Computed values

Calculations on Ga_Al–Zn_Al in corundum (Al2O3) (charge +1, spin 1, about C1 symmetry, nucleus: O with 3 Al at 1.89 to 1.96 Å and 1 Zn at 2.07 Å, 2.63 Å from the atom with the most spin) with r2SCAN on HSE06 geometries (remark: HSE06, which gave the structure, may spread the hole too far; in a test radical the isotropic part was over 25% off the all-electron value) yield a Fermi contact hyperfine coupling a_iso of ¹⁷O of -19.7 MHz and an anisotropic part b of the ¹⁷O hyperfine interaction (A∥ = a_iso + 2b) of -20.1 MHz. With DD-PBE0 on HSE06 geometries, we obtain for W_Hf–V_O in ordered Hf0.5Zr0.5O2 (space group #7) (polar orthorhombic phase, Hf and Zr in alternate (001) planes, charge +1, spin 1/2, on the O site with 2 Hf and 2 Zr at a mean 2.19 Å, about C1 symmetry, nucleus: O with 1 W at 2.03 Å, 1 Zr at 2.11 Å and 1 Hf at 2.12 Å, 2.03 Å from the atom with the most spin) a Fermi contact hyperfine coupling a_iso of ¹⁷O of 3.40 MHz, an anisotropic part b of the ¹⁷O hyperfine interaction (A∥ = a_iso + 2b) of -3.00 MHz, a ¹⁷O quadrupolar coupling constant CQ of -2.72 MHz and an atomic spin population (Voronoi partitioning) of 0.018 electrons. Calculations on Ge_Si–S_O in alpha-quartz SiO2 (space group #154) (charge -1, spin 1/2, about C1 symmetry, nucleus: O with 1 Si at 1.58 Å and 1 Ge at 1.82 Å, 1.82 Å from the atom with the most spin) with r2SCAN on HSE06 geometries (remark: a lower, rearranged state exists; in a test radical the isotropic part was over 25% off the all-electron value) yield a Fermi contact hyperfine coupling a_iso of ¹⁷O of -29.1 MHz and an anisotropic part b of the ¹⁷O hyperfine interaction (A∥ = a_iso + 2b) of -2.35 MHz. Calculations on Ga_Sn–Ga_Sn in tetragonal rutile SnO2 (charge -1, spin 1/2, about Cs symmetry, nucleus: O with 2 Ga at 2.17 Å and 1 Sn at 2.18 Å, with the most spin) with PBEsol on HSE06 geometries yield a Fermi contact hyperfine coupling a_iso of ¹⁷O of -21.5 MHz, an anisotropic part b of the ¹⁷O hyperfine interaction (A∥ = a_iso + 2b) of -83.6 MHz, a ¹⁷O quadrupolar coupling constant CQ of -5.70 MHz and an atomic spin population (Voronoi partitioning) of 0.587 electrons. Calculations on a Lu_Hf center in o-HfO2 (space group #29) (charge +1, spin 1, about C1 symmetry, nucleus: O with 3 Hf at 2.13 to 2.27 Å and 1 O at 2.35 Å, 4.41 Å from the atom with the most spin) with HSE06 (remark: a lower, rearranged state exists; the electron may be partly the host's own) yield a Fermi contact hyperfine coupling a_iso of ¹⁷O of -26.7 MHz, an anisotropic part b of the ¹⁷O hyperfine interaction (A∥ = a_iso + 2b) of -43.3 MHz, a ¹⁷O quadrupolar coupling constant CQ of -8.36 MHz, an asymmetry parameter η of 0.06, an atomic spin population (Voronoi partitioning) of 0.551 electrons and an integrated s spin density inside the atomic PAW sphere of 0.011 electrons. Calculations on Co on La's site in hexagonal La2O3 (space group P-3m1) (charge +3, spin 5/2, about Cs symmetry, nucleus: O with 1 Co at 1.79 Å and 3 La at 2.65 to 3.21 Å, 1.79 Å from the atom with the most spin) with DD-PBE0 on HSE06 geometries (remark: a lower, rearranged state exists) yield a Fermi contact hyperfine coupling a_iso of ¹⁷O of -13.4 MHz, an anisotropic part b of the ¹⁷O hyperfine interaction (A∥ = a_iso + 2b) of 2.28 MHz, a ¹⁷O quadrupolar coupling constant CQ of 1.84 MHz and an atomic spin population (Voronoi partitioning) of 0.464 electrons. With HSE06, we obtain for Hf_In–O_i in cubic In2O3 (charge 0, spin 1/2, on the In site with 6 O at a mean 2.19 Å, about C1 symmetry, nucleus: O with 1 Hf at 2.01 Å, 1 O at 2.09 Å and 1 In at 2.10 Å, part of the defect and with the most spin) (remark: this charge is never the stable one) a Fermi contact hyperfine coupling a_iso of ¹⁷O of -47.9 MHz, an anisotropic part b of the ¹⁷O hyperfine interaction (A∥ = a_iso + 2b) of -92.5 MHz, a ¹⁷O quadrupolar coupling constant CQ of -9.57 MHz, an asymmetry parameter η of 0.49, an atomic spin population (Voronoi partitioning) of 0.575 electrons and an integrated s spin density inside the atomic PAW sphere of 0.010 electrons. Calculations on Al_Ge–Si_Ge in quartz-type GeO2 (charge 0, spin 1/2, about C1 symmetry, nucleus: O with 1 Si at 1.60 Å and 1 Al at 1.70 Å, 2.72 Å from the atom with the most spin) with r2SCAN on HSE06 geometries (remark: HSE06, which gave the structure, may spread the hole too far; in a test radical the isotropic part was over 25% off the all-electron value) yield a Fermi contact hyperfine coupling a_iso of ¹⁷O of -6.23 MHz and an anisotropic part b of the ¹⁷O hyperfine interaction (A∥ = a_iso + 2b) of -11.6 MHz. With HSE06, we obtain for Cl_O–Fe_Ga in monoclinic Ga2O3 (charge +1, spin 5/2, on the O site with 3 Ga at a mean 1.91 Å and the Ga site with 6 O at a mean 2.00 Å, about C1 symmetry, nucleus: O with 2 Ga at 1.84 to 1.85 Å and 1 Fe at 1.93 Å, 1.93 Å from the atom with the most spin) a Fermi contact hyperfine coupling a_iso of ¹⁷O of -15.6 MHz, an anisotropic part b of the ¹⁷O hyperfine interaction (A∥ = a_iso + 2b) of 1.77 MHz, a ¹⁷O quadrupolar coupling constant CQ of 5.71 MHz, an asymmetry parameter η of 0.18, an atomic spin population (Voronoi partitioning) of 0.129 electrons and an integrated s spin density inside the atomic PAW sphere of 0.009 electrons. Calculations on C on O's site next to Nb on Zr's site in monoclinic ZrO2 (space group P21/c) (charge 0, spin 1/2, on the O site with 4 Zr at a mean 2.21 Å, about C1 symmetry, nucleus: O with 3 Zr at 2.14 to 2.27 Å and 1 Nb at 2.33 Å, 2.63 Å from the atom with the most spin) with DD-PBE0 on HSE06 geometries (remark: this charge is never the stable one) yield a Fermi contact hyperfine coupling a_iso of ¹⁷O of -15.4 MHz, an anisotropic part b of the ¹⁷O hyperfine interaction (A∥ = a_iso + 2b) of -4.77 MHz, a ¹⁷O quadrupolar coupling constant CQ of -1.54 MHz and an atomic spin population (Voronoi partitioning) of 0.030 electrons. With DD-PBE0 on HSE06 geometries, we obtain for a Cl_O center in bixbyite Y2O3 (charge 0, spin 1/2, about C1 symmetry, nucleus: O with 4 Y at 2.23 to 2.29 Å, 3.87 Å from the atom with the most spin) a Fermi contact hyperfine coupling a_iso of ¹⁷O of -13.8 MHz, an anisotropic part b of the ¹⁷O hyperfine interaction (A∥ = a_iso + 2b) of -2.65 MHz, a ¹⁷O quadrupolar coupling constant CQ of -0.59 MHz and an atomic spin population (Voronoi partitioning) of 0.050 electrons. With DD-PBE0 on HSE06 geometries, we obtain for a S_O center in MgO (space group #225) (charge +3, spin 1/2, about C1 symmetry, nucleus: O with 6 Mg at 2.07 to 2.14 Å, 5.51 Å from the atom with the most spin) (remark: this charge is never the stable one) a Fermi contact hyperfine coupling a_iso of ¹⁷O of -2.16 MHz, an anisotropic part b of the ¹⁷O hyperfine interaction (A∥ = a_iso + 2b) of -3.64 MHz, a ¹⁷O quadrupolar coupling constant CQ of -0.63 MHz and an atomic spin population (Voronoi partitioning) of 0.020 electrons. Calculations on an Y_Ti center in rutile TiO2 (charge 0, spin 1/2, about C1 symmetry, nucleus: O with 3 Ti at 1.95 to 1.99 Å, 2.73 Å from the atom with the most spin) with DD-PBE0 on HSE06 geometries yield a Fermi contact hyperfine coupling a_iso of ¹⁷O of -5.91 MHz, an anisotropic part b of the ¹⁷O hyperfine interaction (A∥ = a_iso + 2b) of -5.77 MHz and an atomic spin population (Voronoi partitioning) of 0.033 electrons. Calculations on an Ir_Zn center in zincite (ZnO) (charge +2, spin 1/2, about Cs symmetry, nucleus: O with 3 Zn at 2.01 to 2.03 Å and 1 Ir at 2.07 Å, 2.07 Å from the atom with the most spin) with PBEsol on HSE06 geometries (remark: sensitive to the k-mesh; rough, as it's sensitive to the k-mesh) yield a Fermi contact hyperfine coupling a_iso of ¹⁷O of -5.49 MHz and an anisotropic part b of the ¹⁷O hyperfine interaction (A∥ = a_iso + 2b) of -1.92 MHz. With PBEsol on HSE06 geometries, we obtain for a Mn_Hf center in HfSiO4 (space group #141) (charge 0, spin 3/2, about C2v symmetry, nucleus: O with 1 Si at 1.60 Å and 1 Hf at 2.00 Å, 2.81 Å from the atom with the most spin, mean of 2 alike) a Fermi contact hyperfine coupling a_iso of ¹⁷O of -1.59 MHz, an anisotropic part b of the ¹⁷O hyperfine interaction (A∥ = a_iso + 2b) of -1.53 MHz, a ¹⁷O quadrupolar coupling constant CQ of -3.12 MHz and an atomic spin population (Voronoi partitioning) of 0.022 electrons.